rhombohedral DyLiS2 (11-20) surface (space group #166), film thickness 3.9 Å by PBE (remark: doubtful: the gap is so narrow that the bands may be crossed or inverted) => theoretical band gap 0.14 eV
rhombohedral CuIr (space group #166) by PBEsol => density of states within about 0.4 eV of the Fermi level 0.986 states/eV per atom
orthorhombic VTi3O8 (space group #65), neutral H at an interstitial site, supercell size: 24 atoms, reference: pure elements by PBEsol => formation energy -0.30 eV
YAl2Sc4N7 (space group C2/m) by PBE => hole mass (harmonic mean over directions) 0.393 m_e, energy of mixing from Y3Sc4N7 and Al3Sc4N7 in the C2/m structure 70.72 meV/atom
monoclinic VTaTi2Ge2Si6 (space group #5) by PBEsol => density of states within about 0.4 eV of the Fermi level 0.327 states/eV per atom, energy of mixing from TiVGeSi3 and TiTaGeSi3 in the C2 structure 0.956 meV/atom
rhombohedral AlSc3O6 (space group #146), neutral vacancy on the O sublattice (site 2 of 2), supercell size: 40 atoms, reference: pure elements by PBEsol => formation energy 6.68 eV
tetragonal Ti4ZnAs4Se (001) surface (space group #139), film thickness 5.1 Å by rev-vdW-DF2 => density of states within about 0.2 eV of the Fermi level 1.046 states/eV per atom
orthorhombic ordered NbAs0.5P0.5 (100) surface (space group #44), film thickness 6.7 Å by PW91 => work function 4.38 eV